formula, case, method, remark, result
"adsorbed GaCl₃ on hydroxylated bixbyite-type In₂O₃(111), 3.4 bridging OH/nm²", "coverage 0.56 per nm², intact", r2SCAN+rVV10, -, d_min(Cl_ads-In_surf) 2.77 Å; d_min(Ga_ads-O_surf) 1.85 Å; shortest donor-H-to-acceptor distance in O-H···Cl hydrogen bonds from the surface 2.25 Å; largest change in Ga-Cl bond length on adsorption 0.156 Å
bare In₀.₅Ga₀.₅As(110) with adsorbed AlMe2Cl, "coverage 0.69 per nm², intact", r2SCAN+rVV10, the alloy is an ordered stand-in, d_min(Cl_ads-In_surf) 2.65 Å; d_min(Al_ads-As_surf) 2.54 Å; largest change in Al-Cl bond length on adsorption 0.170 Å; largest change in Al-C bond length on adsorption 0.034 Å
TaCl₅ on the bare InP(110) surface, "coverage 0.68 per nm², intact", r2SCAN+rVV10, -, d_min(Cl_ads-In_surf) 2.82 Å; d_min(Ta_ads-P_surf) 2.66 Å; largest change in Ta-Cl bond length on adsorption 0.149 Å